Simulation summary

crystal	case	theory	remark	result
amorphous SiC:H with a hydrogen content of 42 at.% (simulation cell Si₄₀C₄₄H₆₀)	reaction Si-C + HBr → Si-Br + H-C of one molecule with one Si-C bond, at one 1.88 Å bond picked for a low transition state, with the attacked Si bonded to 3 C and 1 Si, and the leaving C to 2 H and 2 Si at angles of 111°, 111° and 112° to the bond, at the transition state	r2SCAN+rVV10	the glass is a bond-switching model	q_Bader(attacked Si) 1.82 e; Bader charge of the leaving carbon -1.22 e; Bader effective charge of the Br atom originating from the molecule -0.63 e; net Bader charge on the transferring H 0.22 e
Zn₂SiO₄ (amorphous)	reaction Si-O + NH3 → Si-NH2 + H-O of one molecule with one Si-O bond, at one 1.6 Å bond picked for a low transition state, with the attacked Si bonded to 4 O, and the leaving O to 1 Si and 1 Zn at an angle of 109° to the bond, before the molecule comes	r2SCAN+rVV10	a learned potential made the glass	q_Bader(attacked Si) 3.22 e; Bader charge of the leaving oxygen -1.50 e
Y₂Si₂O₇ (amorphous)	reaction Si-O + HF → Si-F + H-O of one molecule with one Si-O bond, single bond site chosen for a low-lying transition state (Si–O, 1.57 Å), Si attacked with 4 O bonded, O leaving with 1 Si and 2 Y bonded at 125° and 140° to the bond, in the final (product) state	r2SCAN+rVV10	a learned potential made the glass; other bonds change too; the attacked bond doesn't fully break	q_Bader(attacked Si) 3.27 e; Bader charge of the leaving oxygen -1.48 e; Bader effective charge of the F atom originating from the molecule -0.86 e; net Bader charge on the transferring H 0.64 e
Al₂SiO₅ (amorphous)	reaction Si-O + H2 → Si-H + H-O of one molecule with one Si-O bond, one Si–O site (1.57 Å) chosen for a low transition state, Si attacked and bonded to 4 O, O leaving and bonded to 1 Si and 1 Al at 121° to the bond, measured in the product	r2SCAN+rVV10	a learned potential made the glass; the attacked bond doesn't fully break	q_Bader(attacked Si) 3.17 e; Bader charge of the leaving oxygen -1.48 e; Bader charge q of the attacking H from the incoming molecule -0.72 e; net Bader charge on the transferring H 0.65 e